Calculated properties

According to a mean-field microkinetic model on r²SCAN+rVV10//rev-vdW-DF2 (worse than guessing on published processes), thermal ALD of MoSi₂ on Si-terminated hexagonal MoSi₂(101̄1) from MoF₅, then SiHCl₃, then H₂ (doses: 10 Pa for 2 s then 100 Pa for 10 s then 100 Pa for 10 s, with 5 s purges) (remark: this model missed its lab check; saturation is unsure, as dense layers rebuild the surface; self-limited growth, off the film's composition) has a net growth per cycle (GPC) of Mo at 400 °C of 0.65 atoms/nm² and a net growth per cycle (GPC) of Si at 400 °C of 0.00 atoms/nm².